DFT results

| Crystal | System | Method | Energy of the broken-symmetry S = 0 state relative to the broken-symmetry S = 1 state [kJ/mol] | Energy of the S = 2 state relative to the broken-symmetry S = 1 state [kJ/mol] | Energy of the S = 0 state relative to the broken-symmetry S = 1 state [kJ/mol] | Energy of the S = 4 state relative to the broken-symmetry S = 1 state [kJ/mol] | Energy of the S = 6 state relative to the broken-symmetry S = 1 state [kJ/mol] |
|---|---|---|---|---|---|---|---|
| gaseous Mo4F20 | from the crystal with space group C2/m, 1 formula unit per primitive cell | r2SCAN on an unrelaxed geometry taken from a crystal | 0.0 | 4.0 | 135 | 904 | 1979 |